monoclinic IrCu3Al8 [#5] | DFT (PBE) | average nearest-neighbor distance at the 10-coordinate Ir site 2.578 angstrom
monoclinic Ir3NiGeSi3 [#6] | r2SCAN meta-GGA | average nearest-neighbor distance at the 10-coordinate Ir site 2.636 angstrom
monoclinic PtIr2NiSi4 [#6] | DFT (PBE) | average nearest-neighbor distance at the 10-coordinate Ir site 2.624 angstrom
monoclinic ordered IrSi0.25Ge0.75 [#6] | r2SCAN meta-GGA | average nearest-neighbor distance at the 10-coordinate Ir site 2.708 angstrom
monoclinic Ir3PdGeSi3 [#6] | DFT-LDA | average nearest-neighbor distance at the 10-coordinate Ir site 2.640 angstrom
monoclinic CoIrNi2Ge4 [#6] | DFT (PBEsol) | average nearest-neighbor distance at the 10-coordinate Ir site 2.609 angstrom
monoclinic CoPtIr2Si4 [#6] | DFT (PBE) | average nearest-neighbor distance at the 10-coordinate Ir site 2.636 angstrom